Computed values

[r2SCAN+D3(BJ)-ATM] V2Al (space group Cmcm): density of states within about 0.2 eV of the Fermi energy = 0.807 states/eV per atom
[r²SCAN] RbCl2F (space group P4/mmm), +0.5% uniaxial strain parallel to [100]: calculated E_g (direct) = 2.787 eV
[TM] LiMgPtP (space group F-43m): E_form = -0.5 eV per atom
[DFT-LDA] MgLaAgGe2 (space group F222): calculated bandgap energy = 0.0 eV
[AM05] Zn2CdO3 (space group Immm) (remark: doubtful: it includes the strain energy of another functional's geometry): E_form = -1.1 eV per atom
[PET-OMAD-S (machine-learned potential)] PbSi2Ge3 (space group Imm2): Hill shear modulus = 28.90 GPa, VRH-averaged elastic modulus E = 74.61 GPa, VRH Poisson's ratio = 0.291, longitudinal sound velocity v_l (polycrystalline) = 4.211 km s⁻¹, transverse sound velocity v_t of the polycrystalline aggregate = 2.287 km s⁻¹, Debye temperature from elastic wave velocities = 263.0 K
[WC] GaAlSb2 (space group R3m): calculated bandgap energy = 0.3 eV
[HSE] MgTlO6I (space group P312), under 4 GPa pressure: softest optical mode frequency at q = 0 (negative if unstable) = 103.5 cm^-1
[GGA-PBEsol] BaLaAl2Ge2 (space group P-3m1): density of states within about 0.2 eV of the Fermi energy = 0.445 states/eV per atom, Hill shear modulus = 45.71 GPa, VRH-averaged elastic modulus E = 109.7 GPa, c11 = 136.8 GPa, c12 = 37.00 GPa, c13 = 32.84 GPa
[HSE] NiCuAl (space group Imma), cell parameters taken from TiCuAl: calculated bandgap energy = 0.0 eV
[GGA-PBEsol] CaH4O2Br2 (space group C2/m): ⟨d⟩ from the Ca site to its 2 NNs = 2.289 Å
[r²SCAN] Cd2SSe (space group P-4m2): mean atomic volume = 27 Å³ per atom